DFT results

CdHgSTe (P2), Sb_Te (next to 2 Cd and 2 Hg), 1 in every 6 substituted by MACE-MPA-0 (machine-learned potential) => substitution energy 0.69 eV
zinc-blende cadmium sulfide (F-43m), Se_S, 1 in every 16 substituted by AM05 => substitution energy 0.12 eV
cesium bromide (I4/mmm), S_Br, biaxial ε∥ = -1.5% on (001), doping level 1/16 by PBE => substitution energy 3.14 eV
silver aluminum sulfide (P3m1), Cd_Al, 1 in every 9 substituted by PBE (remark: doubtful: it includes the strain energy of another functional's geometry) => substitution energy 2.62 eV
CsCl-type MgSc, Pb_Mg, 1 in every 16 substituted by LDA (remark: doubtful: it includes the strain energy of another functional's geometry) => substitution energy -1.40 eV
TiSiC2 (P3m1), In_Ti (site 3 of 3), 1 in every 9 substituted by PBEsol (remark: doubtful) => substitution energy 3.18 eV
TaSiAs (P4/nmm), Al substituting for Si, 1 in 8 by PBEsol => substitution energy 0.57 eV
CoCuSi4 (R-3m), As_Si (10-fold site), in-plane biaxial strain of +4.5%, (0001) orientation (pseudocubic {111}), 1-in-16 substitution by PBEsol => substitution energy 0.46 eV